Compound; Symmetry; System; Theory; Result
hexagonal Sr3CoC3N3; P6_3/m; substitutional iridium impurity at the cobalt site (Ir_Co), substituted fraction x = 1/4; HSE06 hybrid DFT; "lattice parameter along the a axis 8.714 Å; c-axis lattice parameter 5.410 Å; mean dopant–neighbour distance over the 3 closest atoms 1.879 Å; volume change per atom 1.383 %"
rhombohedral GaScO3; R3c; -; WC; volume 10.7 Å³ per atom
Zr2ZnC; -; film, in (001) orientation,, thickness: approx. 9 Å, indexing: ordered cell; SG4; work function 3.71 eV
orthorhombic ordered TiIrSi0.5Ge0.5; Pmn2_1; -; r2SCAN meta-GGA; average distance between Ge and its 9 nearest neighbours 2.608 Å